First-principles data

## orthorhombic CsCdAuS₂ [Cmme]
r²SCAN+rVV10 results
field gradient Vzz (Au): -53.7 ×10²¹ V/m²
field gradient's asymmetry (Au): 0.41
quadrupole coupling size (Au): 710 MHz
highest NQR line (Au): 365 MHz

## LaMg2AgAu4 [R-3m]
r2SCAN results
field gradient Vzz (Ag): 0.30 ×10²¹ V/m²

## orthorhombic NiPtSi [Pnma]
r2SCAN results
field gradient Vzz (Pt): -2.35 ×10²¹ V/m²
field gradient's asymmetry (Pt): 0.50

## NaCuOsO5 [C2/c]
r²SCAN+U results
field gradient Vzz (Os): 38.2 ×10²¹ V/m²
field gradient's asymmetry (Os): 0.20
quadrupole coupling size (Os): 793 MHz
highest NQR line (Os): 399 MHz

## hexagonal ErPt₂Sn [P6₃/mmc]
r2SCAN results
field gradient Vzz (Pt): -12.2 ×10²¹ V/m²
field gradient's asymmetry (Pt): 0.00

## orthorhombic Sr₃IrIn [Pmmn]
r2SCAN results
field gradient Vzz (Ir): 9.86 ×10²¹ V/m²
field gradient's asymmetry (Ir): 0.84
quadrupole coupling size (Ir): 195 MHz
highest NQR line (Ir): 108 MHz

## LaHg3 [P63/mmc]
r2SCAN results
field gradient Vzz (Hg): -12.7 ×10²¹ V/m²
field gradient's asymmetry (Hg): 0.92

## orthorhombic Ca₅Au₂Ge₂ [Cmce]
r2SCAN results
field gradient Vzz (Au): -6.57 ×10²¹ V/m²
field gradient's asymmetry (Au): 0.82
quadrupole coupling size (Au): 86.9 MHz
highest NQR line (Au): 48.0 MHz